Relaxed structures from a DFT study of hexafluoroacetylacetone (enol) adsorbed on a free monolayer of WSe2

They can include metastable forms and reference structures, such as a clean host or a free molecule. Learned potentials proposed many of the starting structures, and made any amorphous part.

A slab (C5F6H2O2Se32W16), relaxed in r2SCAN+rVV10 with the first atom held:
63
Lattice="13.1999 0 0 -6.5999 11.4314 0 0 0 24" pbc="T T F"
Se 1.65 0.953 5
Se 4.949 0.953 4.999
Se 8.249 0.953 4.998
Se 11.55 0.952 5
Se -0.002 3.81 4.999
Se 3.298 3.809 4.997
Se 6.599 3.809 4.996
Se 9.9 3.809 4.997
Se -1.651 6.668 4.995
Se 1.649 6.668 4.995
Se 4.949 6.669 4.996
Se 8.251 6.667 4.997
Se -3.301 9.527 4.997
Se -0.001 9.528 4.996
Se 3.299 9.528 4.997
Se 6.599 9.529 4.997
W -0.001 1.905 6.664
W 3.3 1.906 6.664
W 6.599 1.905 6.663
W 9.899 1.905 6.663
W -1.652 4.763 6.663
W 1.649 4.763 6.661
W 4.949 4.761 6.66
W 8.249 4.758 6.661
W -3.297 7.622 6.661
W 0 7.621 6.658
W 3.297 7.622 6.66
W 6.6 7.623 6.658
W -4.95 10.479 6.663
W -1.651 10.479 6.662
W 1.649 10.479 6.662
W 4.949 10.478 6.664
Se 1.65 0.953 8.329
Se 4.95 0.953 8.328
Se 8.249 0.952 8.328
Se 11.548 0.952 8.329
Se -0.001 3.812 8.328
Se 3.299 3.813 8.328
Se 6.597 3.81 8.328
Se 9.899 3.809 8.329
Se -1.647 6.671 8.325
Se 1.647 6.669 8.324
Se 4.95 6.669 8.317
Se 8.25 6.666 8.317
Se -3.299 9.527 8.327
Se 0 9.525 8.326
Se 3.297 9.526 8.327
Se 6.6 9.525 8.329
F 3.301 7.282 11.181
F -3.07 5.672 11.269
F -3.692 7.751 11.296
H 6.009 4.889 11.58
O 7.601 4.88 11.556
F 4.702 8.877 11.627
O 5.145 5.414 11.657
C 7.824 6.091 11.661
C 5.513 6.665 11.737
C 6.81 7.091 11.728
C 9.29 6.537 11.829
H 7.05 8.14 11.792
C 4.35 7.623 11.932
F -3.627 6.612 13.141
F 3.961 7.602 13.216

A slab (C5F6H2O2Se32W16), relaxed in r2SCAN+rVV10 with the first atom held:
63
Lattice="13.1999 0 0 -6.5999 11.4314 0 0 0 24" pbc="T T F"
Se 1.65 0.953 5
Se 4.952 0.955 5.001
Se 8.253 0.952 5.001
Se 11.552 0.952 5.003
Se 0.002 3.81 5.002
Se 3.301 3.812 5.001
Se 6.601 3.811 4.999
Se 9.904 3.81 5.001
Se -1.647 6.668 5.002
Se 1.651 6.669 5.004
Se 4.95 6.668 5.003
Se 8.251 6.669 4.999
Se -3.298 9.526 5
Se 0.004 9.525 5.002
Se 3.302 9.525 5.004
Se 6.6 9.526 5.001
W 0.002 1.905 6.667
W 3.298 1.907 6.665
W 6.605 1.907 6.665
W 9.902 1.905 6.666
W -1.648 4.763 6.666
W 1.652 4.763 6.668
W 4.951 4.761 6.667
W 8.252 4.763 6.662
W -3.298 7.618 6.665
W 0.001 7.621 6.669
W 3.302 7.62 6.669
W 6.602 7.621 6.666
W -4.95 10.48 6.664
W -1.646 10.479 6.662
W 1.652 10.479 6.668
W 4.953 10.478 6.668
Se 1.651 0.951 8.331
Se 4.95 0.955 8.321
Se 8.253 0.953 8.331
Se 11.552 0.953 8.332
Se 0.001 3.81 8.332
Se 3.3 3.81 8.333
Se 6.606 3.812 8.329
Se 9.901 3.811 8.33
Se -1.65 6.667 8.332
Se 1.651 6.668 8.334
Se 4.953 6.667 8.332
Se 8.251 6.666 8.329
Se -3.297 9.527 8.321
Se 0.001 9.528 8.334
Se 3.302 9.526 8.333
Se 6.604 9.525 8.333
F -3.633 7.865 11.197
F 6.505 1.565 11.293
F 5.024 3.151 11.284
O 3.066 1.363 11.543
F -1.546 8.273 11.626
O -4.311 10.403 11.642
H -4.329 11.413 11.562
C 4.224 0.945 11.659
C -3.046 10.091 11.733
C -2.025 10.996 11.731
C 5.348 1.985 11.832
H -0.998 10.676 11.805
C -2.804 8.604 11.937
F 5.56 2.18 13.145
F -3.011 8.288 13.225

A slab (C5F6H2O2Se32W16), relaxed in r2SCAN+rVV10 with the first atom held:
63
Lattice="13.1999 0 0 -6.5999 11.4314 0 0 0 24" pbc="T T F"
Se 1.65 0.953 5
Se 4.949 0.955 4.998
Se 8.249 0.955 4.997
Se 11.547 0.955 5
Se 0 3.815 4.998
Se 3.3 3.813 5
Se 6.599 3.815 5
Se 9.899 3.815 4.999
Se -1.651 6.671 5.001
Se 1.65 6.671 5.001
Se 4.95 6.67 5.002
Se 8.248 6.672 5.002
Se -3.301 9.528 5
Se -0.001 9.528 5
Se 3.3 9.528 5
Se 6.598 9.527 5.002
W -0.001 1.911 6.661
W 3.302 1.908 6.664
W 6.599 1.907 6.662
W 9.895 1.91 6.663
W -1.651 4.765 6.664
W 1.65 4.765 6.664
W 4.949 4.765 6.666
W 8.25 4.766 6.665
W -3.301 7.623 6.665
W -0.001 7.623 6.665
W 3.299 7.623 6.666
W 6.599 7.623 6.668
W -4.951 10.479 6.665
W -1.651 10.482 6.664
W 1.649 10.481 6.664
W 4.949 10.479 6.665
Se 1.648 0.955 8.321
Se 4.952 0.956 8.328
Se 8.246 0.955 8.328
Se 11.548 0.958 8.321
Se 0 3.814 8.329
Se 3.299 3.811 8.331
Se 6.6 3.811 8.329
Se 9.899 3.815 8.33
Se -1.651 6.67 8.33
Se 1.649 6.67 8.33
Se 4.949 6.67 8.331
Se 8.25 6.67 8.331
Se -3.299 9.528 8.33
Se -0.001 9.529 8.329
Se 3.298 9.528 8.33
Se 6.599 9.529 8.333
F 3.292 0.288 11.202
F 9.71 2.007 11.249
F 3.695 11.351 11.333
O -0.955 2.766 11.621
F -4.737 10.145 11.627
C 11.998 1.558 11.706
O 1.49 2.182 11.726
H 0.636 2.726 11.655
C -0.207 0.538 11.766
C 1.097 0.939 11.785
C 10.521 1.14 11.846
H 6.132 10.924 11.809
C -4.359 11.385 11.955
F 10.205 1.096 13.152
F -3.96 11.373 13.236

A slab (C5F6H2O2Se32W16), relaxed in r2SCAN+rVV10 with the first atom held:
63
Lattice="13.1999 0 0 -6.5999 11.4314 0 0 0 24" pbc="T T F"
Se 1.65 0.953 5
Se 4.95 0.953 4.997
Se 8.251 0.954 4.994
Se 11.553 0.952 4.997
Se 0.001 3.81 4.997
Se 3.301 3.811 4.998
Se 6.601 3.812 4.997
Se 9.901 3.811 4.994
Se -1.65 6.669 4.997
Se 1.653 6.668 4.996
Se 4.952 6.669 4.998
Se 8.251 6.67 4.997
Se -3.299 9.528 4.999
Se 0.002 9.528 4.997
Se 3.303 9.526 4.996
Se 6.603 9.527 5
W 0.001 1.906 6.664
W 3.301 1.906 6.663
W 6.601 1.906 6.66
W 9.901 1.906 6.658
W -1.649 4.761 6.661
W 1.65 4.763 6.662
W 4.951 4.764 6.663
W 8.252 4.763 6.661
W -3.3 7.623 6.662
W 0.004 7.62 6.658
W 3.302 7.622 6.662
W 6.602 7.621 6.663
W -4.948 10.48 6.665
W -1.65 10.481 6.663
W 1.656 10.482 6.66
W 4.951 10.479 6.662
Se 1.651 0.954 8.329
Se 4.952 0.955 8.327
Se 8.252 0.956 8.324
Se 11.549 0.953 8.327
Se 0 3.812 8.329
Se 3.301 3.811 8.327
Se 6.602 3.811 8.326
Se 9.9 3.807 8.324
Se -1.648 6.67 8.318
Se 1.652 6.668 8.326
Se 4.951 6.669 8.328
Se 8.251 6.667 8.328
Se -3.297 9.527 8.331
Se 0.005 9.527 8.318
Se 3.303 9.526 8.328
Se 6.601 9.526 8.329
F -2.825 5.446 11.219
F 1.852 10.664 11.259
F -0.268 11.118 11.338
H 0.566 6.675 11.625
F -3.555 7.452 11.604
O 1.342 8.066 11.604
O -0.312 6.173 11.695
C 0.388 8.846 11.701
C -1.23 7.099 11.77
C -0.977 8.44 11.764
H -1.78 9.157 11.82
C -2.634 6.546 11.949
C 0.705 10.347 11.851
F -2.83 6.224 13.238
F 0.809 10.64 13.158
